crystal, symmetry, system, method, remark, result
one K atom on free-standing monolayer 1H-MoS2 with O in place of one S of the upper face, -, -, rev-vdW-DF2 on r2SCAN+rVV10 geometries, the same calculation in r2SCAN+rVV10 missed its lab check, "E_sheet + E_free atom − E_sheet+atom at the most stable site 2.07 eV; saddle-point energy for permeation relative to the free atom 7.89 eV; most favourable site energy, adatom on the perfect sheet taken as zero -0.45 eV; energy at the through-sheet saddle point with respect to an adatom on the defect-free sheet 9.50 eV"
one Mo atom on defect-free freestanding single-layer 1H-MoSe2, -, -, rev-vdW-DF2 on r2SCAN+rVV10 geometries, the same calculation in r2SCAN+rVV10 missed its lab check; a lower state that displaces an atom of the sheet isn't counted, E_sheet + E_free atom − E_sheet+atom at the most stable site 2.22 eV
nickel monoaluminide, Pm-3m, "pair of off-center substitutional C atoms on Ni sites, structure type: CsCl, supercell size: 108 sites", RPBE on rescaled r2SCAN geometries, "not checked against measurements; the lone C has another site of nearly the same energy; may include binding to the vacancy beside C; the two sharing one site, which wasn't tried, may be lower", "binding energy (most stable structure identified, positive for attraction and negative for repulsion) 1.400 eV"
lone copper adatom on suspended monolayer graphene with a subnanometre one-ring pore (six C atoms removed) whose 6 edge atoms are each capped by one fluorine atom, -, -, RPBE on r2SCAN+rVV10 geometries, the same calculation in r2SCAN+rVV10 missed its lab check; a lower state that displaces an atom of the sheet isn't counted, "E_sheet + E_free atom − E_sheet+atom at the most stable site -0.08 eV; most favourable site energy, adatom on the perfect sheet taken as zero -0.03 eV"
lone tungsten adatom on suspended monolayer graphene with a subnanometre one-ring pore (six C atoms removed) whose 6 edge atoms are each capped by one fluorine atom, -, -, HSE06+rVV10 on r2SCAN+rVV10 geometries, the same calculation in r2SCAN+rVV10 missed its lab check; a lower state that displaces an atom of the sheet isn't counted, "E_sheet + E_free atom − E_sheet+atom at the most stable site 1.68 eV; most favourable site energy, adatom on the perfect sheet taken as zero -1.12 eV"
one Mn atom on suspended single-layer 1H-WS2 with a vacancy cluster of one W plus its six nearest-neighbour S atoms, -, -, rev-vdW-DF2 on r2SCAN+rVV10 geometries, the same calculation in r2SCAN+rVV10 missed its lab check; the empty opening is metastable, "E_sheet + E_free atom − E_sheet+atom at the most stable site 5.66 eV; most favourable site energy, adatom on the perfect sheet taken as zero -5.22 eV"
lone Ru atom on free-standing defective graphene with a two-atom vacancy, -, -, RPBE on r2SCAN+rVV10 geometries, the same calculation in r2SCAN+rVV10 missed its lab check, "E_sheet + E_free atom − E_sheet+atom at the most stable site 6.54 eV; saddle-point energy for permeation relative to the free atom -4.89 eV; most favourable site energy, adatom on the perfect sheet taken as zero -5.62 eV; energy at the through-sheet saddle point with respect to an adatom on the defect-free sheet -3.97 eV"
one Mg atom on free-standing pristine monolayer GaS, -, -, HSE06+rVV10 on r2SCAN+rVV10 geometries, the same calculation in r2SCAN+rVV10 missed its lab check, E_sheet + E_free atom − E_sheet+atom at the most stable site 0.18 eV; saddle-point energy for permeation relative to the free atom 1.67 eV
one Sb atom on free-standing pristine monolayer 1H-TaS2, -, -, r2SCAN+rVV10 on rev-vdW-DF2 geometries, "this method missed its lab check; noisy, as this method makes the sheet falsely magnetic", E_sheet + E_free atom − E_sheet+atom at the most stable site 1.81 eV; saddle-point energy for permeation relative to the free atom 3.31 eV
single Au atom on free-standing ML 1H-WSe2 with one empty Se column, -, -, r2SCAN+rVV10, this method missed its lab check, "E_sheet + E_free atom − E_sheet+atom at the most stable site 2.87 eV; saddle-point energy for permeation relative to the free atom -0.56 eV; energy at the most stable site relative to bulk Au 0.94 eV; transition-state energy of through-layer migration, bulk gold as reference 3.26 eV; most favourable site energy, adatom on the perfect sheet taken as zero -1.92 eV; energy at the through-sheet saddle point with respect to an adatom on the defect-free sheet 0.39 eV"
one Cr atom on free-standing monolayer 1H-MoS2 with O in place of both S atoms of one column, -, -, HSE06+rVV10 on r2SCAN+rVV10 geometries, the same calculation in r2SCAN+rVV10 missed its lab check, "E_sheet + E_free atom − E_sheet+atom at the most stable site 1.44 eV; most favourable site energy, adatom on the perfect sheet taken as zero -0.23 eV"
"one Al atom on free-standing monolayer 1H-MoS2 with a 21.8° tilt boundary of pentagons and heptagons, with Mo-Mo bonds", -, -, r2SCAN+rVV10, this method missed its lab check, "E_sheet + E_free atom − E_sheet+atom at the most stable site 3.98 eV; energy at the most stable site relative to bulk Al -0.25 eV; most favourable site energy, adatom on the perfect sheet taken as zero -2.41 eV"